First-principles data

GGA-PBE gives Ge$_3$Sc$_2$Se$_3$Te$_3$ [No. 12] (under uniaxial strain of +1.6% in the [001] direction, other dimensions fixed) a mean electron effective mass of 0.63 m_e.
PET-OMAD-S (machine-learned potential) predicts that Ga$_3$Al$_2$BN$_6$ [No. 156] has a volume of 10.2 Å³/atom.